Calculated properties

Formula & System & Method & Remark & Reactant complex energy with respect to the isolated molecule and the empty glass [eV] \\
\hline
a-SiCN:H with 39 at.% H (modeled as Si$_{36}$N$_{22}$C$_{28}$H$_{54}$) & reaction Si-H + HF → Si-F + H2 of one molecule with one Si-H bond, a single 1.49 Å bond taken as typical, Si under attack has 1 Si–H and 3 Si–C bonds, leaving H is bonded to 1 Si & rev-vdW-DF2 on r2SCAN+rVV10 geometries & not checked against measurements; the glass is a bond-switching model & -0.34 \\
porous OSG (SiCOH) with CH3/Si = 2/3 (Si$_{27}$C$_{18}$O$_{45}$H$_{54}$ cell) & reaction Si-CH3 + HF → Si-F + CH4 of one molecule with one Si-CH3 bond, at one 1.84 Å bond picked for a low transition state, with the attacked Si bonded to O at 1.62, O at 1.62, O at 1.63 and C at 1.84 Å, and the leaving C to H at 1.09, H at 1.10, H at 1.10 and Si at 1.84 Å at angles of 110°, 111° and 111° to the bond & rev-vdW-DF2 on r2SCAN+rVV10 geometries & not checked against measurements; the glass is a bond-switching model & -0.40 \\
normal-density amorphous SiO$_2$ generated by bond switching & reaction Si-O + H2O → Si-OH + H-O of one molecule with one Si-O bond, breaking one 1.63 Å bond, chosen for its low saddle-point energy, between an attacked Si with 4 O ligands and a leaving O linking 2 Si at an angle of 130° & PBE0-D3(BJ) on r2SCAN+rVV10 geometries & not checked against measurements; the glass is a bond-switching model & -0.22 \\
SiBCN (amorphous, 8 at% H, model formula Si$_{28}$B$_{24}$N$_{54}$C$_8$H$_{10}$) & reaction B-C + NH3 → B-NH2 + H-C of one molecule with one B-C bond, single representative site, B-C length 1.55 Å, attacked B coordination 2 N + 1 C, leaving C coordination 2 B + 2 Si, angles at C of 99, 111 and 118 deg to the bond & r2SCAN on r2SCAN+rVV10 geometries & not checked against measurements; the glass is a bond-switching model; other bonds change too; this glass's gap and easiest reactions may be those of defects & -1.02 \\